DFT (PBE) gives Sn₅Ge₇ (space group P3) a cell volume per atom of 29 A^3/atom.
rev-vdW-DF2 predicts that AlBN₂ (space group P3m1) (at 6 gigapascals) has a cell volume per atom of 8 A^3/atom.
LDA+U gives cubic BTO (space group Pm3̄m) ((001)-plane biaxial strain: -0.8%) a calculated lowest direct band-gap energy E_dir of 2.306 eV. As measured, unstrained BaTiO3 (Pm-3m) has a band gap of 3.41 eV (thermal gap from high-temperature equilibrium conductivity (above 600 C), conductivity minimum vs PO2).
EAM (force field) gives AgAu₄Pd (space group P6̄m2) (at 12 gigapascals) a cell volume per atom of 16 A^3/atom.
DFT (PBE) gives purple plague (AuAl₂) (space group Fm3̄m) an average DOS within approximately ±0.2 eV of the Fermi level of 0.307 states/eV per atom and an average v_F of 10.93 10⁵ m/s.
revPBE gives Ti₂Sn (space group P6₃/mmc) (at 7.5 gigapascals) (remark: doubtful) an average DOS within approximately ±0.2 eV of the Fermi level of 0.470 states/eV per atom.
r2SCAN meta-GGA predicts that In7AlP7As (space group Pm) (+1.5% biaxial strain in the (001) plane) has an average electron effective mass of 0.08 m_e.
rigid-ion Morse (force field) predicts that Ba₂ZrSnO₆ (space group P4/mmm) ((100)-plane biaxial strain: -1.5%) has a cell volume per atom of 14 A^3/atom.